amorphous Ga-Zn-O with Ga:Zn = 5:1, Ga atom (bonded to 5 O; 3.86 Å from the defect) at interstitial H (charge -1; as H on metal; nearest metals Ga at 1.6 Å, Ga at 2.3 Å, Ga at 2.6 Å, Ga at 3.0 Å and Ga at 3.2 Å) by r2SCAN (remark: such values missed their lab check; a learned potential made the glass; usually not the lowest form at this charge; the sign means little, as η is near 1) -> NQCC C_Q for Ga-71 -8.1 MHz, EFG asymmetry parameter η 0.93